Simulation summary

When the reaction OH* + triazole → C2H2N3* + H2O (triazole = 1,2,4-triazole) on non-crystalline Al₂O₃ with 7.2 surface OH groups per square nanometer (1.11 nm² cell, gas at 10 Pa) is calculated with transition-state theory on rev-vdW-DF2//r2SCAN+rVV10 (remark: this method missed its lab check on sticking probabilities; a lower path may exist; one patch of a glass that a learned potential made; other bonds change too; the slab has a lower form), the log10 of the rate constant of the reverse reaction in s⁻¹ at 250 °C is 11.7 and the log10 γ (γ = reaction probability per collision) at 250 °C is -5.2.
When the reaction H2 → H* + H* on bare Ru(0001) surface (1.01 nm² cell, gas at 10 Pa) is calculated with transition-state theory on optB88-vdW//r2SCAN+rVV10 (remark: r2SCAN+rVV10 missed its lab check on barriers), the log10 of the rate constant of the reverse reaction in s⁻¹ at 250 °C is 8.0 and the log10 γ (γ = reaction probability per collision) at 250 °C is 0.0.
When the reaction Ru(chd)(CO)3 → Ru(chd)(CO)2* + CO* (Ru(chd)(CO)3 = tricarbonyl(1,3-cyclohexadiene)ruthenium) at a full inhibitor layer of pyridine (bound by pyridine → C5H4N* + ½ H2; 4.5 per nm²) on bare TiN(100) (1.78 nm² cell, gas at 10 Pa) is calculated with transition-state theory on rev-vdW-DF2//r2SCAN+rVV10 (remark: not checked against measurements; a higher saddle may lie on the way; from a constrained structure, not a true saddle; with estimated vibrations), the log10 of the rate constant of the reverse reaction in s⁻¹ at 250 °C is 5.4.
We ran transition-state theory on optB88-vdW//r2SCAN+rVV10 on the reaction O-H* + SiHCl3 → O-SiHCl2* + HCl on amorphous SiO2 with 4.1 OH per nm² (1.45 nm² cell, gas at 10 Pa) (remark: r2SCAN+rVV10 missed its lab check on sticking probabilities; one patch of a glass that a learned potential made; the reference surface relaxed to a lower form; the slab has a lower form) and found that its log10 of the rate constant of the reverse reaction in s⁻¹ at 250 °C is 2.2 and its log10 γ (γ = reaction probability per collision) at 250 °C is -7.1.
When the reaction HfCp2Me2 → Hf(C5H5)2Me* + Me* (HfCp2Me2 = bis(cyclopentadienyl)dimethylhafnium) at a full inhibitor layer of 3-hexyne (bound by hexyne → C6H9* + ½ H2; 3.4 per nm²) on bare W(110) surface (1.48 nm² cell, gas at 10 Pa) is calculated with transition-state theory on optB88-vdW//r2SCAN+rVV10 (remark: not checked against measurements; a product has no bond to the surface, and might desorb; with estimated vibrations), the log10 of the rate constant of the reverse reaction in s⁻¹ at 250 °C is -0.6.
When the reaction WCl5 → WCl4* + Cl* on non-crystalline HfO₂ with 6.7 surface OH groups per square nanometer (1.19 nm² cell, gas at 10 Pa) is calculated with transition-state theory on optB88-vdW//r2SCAN+rVV10 (remark: r2SCAN+rVV10 missed its lab check on sticking probabilities; a higher saddle may lie on the way; one patch of a glass that a learned potential made; other bonds change too), the log10 of the rate constant of the reverse reaction in s⁻¹ at 250 °C is 3.9.
We ran transition-state theory on r2SCAN+rVV10 on the reaction Hf(OiPr)4 → C12H27HfO4* + H* (by C-H scission; Hf(OiPr)4 = tetraisopropoxohafnium) at a full inhibitor layer of butanethiol (bound by BuSH → C4H9S* + ½ H2; 6.1 per nm²), less one molecule per cell, on bare Cu(111) (1.48 nm² cell, gas at 10 Pa) (remark: not checked against measurements; a surface atom is drawn up, over an unknown barrier; an unconfirmed saddle; with estimated vibrations) and found that its log10 of the rate constant of the reverse reaction in s⁻¹ at 250 °C is 7.6.
We ran transition-state theory on r2SCAN+rVV10 on the reaction Hf(MeCp)2Me(OMe) → Hf(MeCp)2(OMe)* + Me* (Hf(MeCp)2Me(OMe) = methoxo(methyl)bis(methylcyclopentadienyl)hafnium) on bare Mo(110) surface (1.12 nm² cell, gas at 10 Pa) (remark: this method missed its lab check on sticking probabilities; with estimated vibrations) and found that its log10 of the rate constant of the reverse reaction in s⁻¹ at 250 °C is -4.2 and its log10 γ (γ = reaction probability per collision) at 250 °C is 0.0.